Computed values

Q: What does transition-state theory on RPBE with PBEsol's prefactor give for a single Ir adatom at a B step (with a triangular microfacet), with Ru in every second site of its edge, of Ir(111) (remark: the same calculation in r2SCAN+rVV10 missed its lab check on barriers; the added element's arrangement is assumed)?
A: The rate per path of descending the step by a hop (25 °C) is 2e+06 s⁻¹, the rate per path of descending the step by a hop (100 °C) is 3e+07 s⁻¹, the rate per path of descending the step by a hop (250 °C) is 6.9e+08 s⁻¹ and the rate per path of descending the step by a hop (400 °C) is 3.9e+09 s⁻¹.

Q: What does transition-state theory on r2SCAN+rVV10 with PBEsol's prefactor give for one adsorbed Rh atom at a B-type step (triangular microfacet) of Rh(111) with an alternating Rh–Co step edge (remark: this method missed its lab check on barriers; the added element's arrangement is assumed)?
A: The rate per path of descending the step by a hop (25 °C) is 5.5 s⁻¹, the rate per path of descending the step by a hop (100 °C) is 1100 s⁻¹, the rate per path of descending the step by a hop (250 °C) is 490000 s⁻¹ and the rate per path of descending the step by a hop (400 °C) is 1.4e+07 s⁻¹.

Q: What does transition-state theory on r2SCAN+rVV10 give for one adsorbed Cu atom at a B-type step (triangular microfacet) of Cu(111) with an alternating Cu–Si step edge (remark: this method missed its lab check on barriers; the added element's arrangement is assumed)?
A: The rate per path of descending the step by a hop (25 °C) is 2.2e+06 s⁻¹, the rate per path of descending the step by a hop (100 °C) is 3.5e+07 s⁻¹, the rate per path of descending the step by a hop (250 °C) is 8.3e+08 s⁻¹ and the rate per path of descending the step by a hop (400 °C) is 4.8e+09 s⁻¹.

Q: What does transition-state theory on PBEsol with r2SCAN+rVV10's prefactor give for a lone Al adatom at a step of Mo(110) whose edge runs along a close-packed row (remark: the same calculation in r2SCAN+rVV10 missed its lab check on barriers)?
A: The rate per path of descending the step by a hop (25 °C) is 0.00021 s⁻¹, the rate per path of descending the step by a hop (100 °C) is 0.42 s⁻¹, the rate per path of descending the step by a hop (250 °C) is 2500 s⁻¹ and the rate per path of descending the step by a hop (400 °C) is 310000 s⁻¹.

Task: estimate the transition-state theory on PBEsol result for a lone Ni adatom at a square-microfaceted A step on Ru(0001) (remark: the same calculation in r2SCAN+rVV10 missed its lab check on barriers).
Answer: rate per path of descending the step by a hop (25 °C) 4.1 s⁻¹, rate per path of descending the step by a hop (100 °C) 1000 s⁻¹, rate per path of descending the step by a hop (250 °C) 520000 s⁻¹ and rate per path of descending the step by a hop (400 °C) 1.7e+07 s⁻¹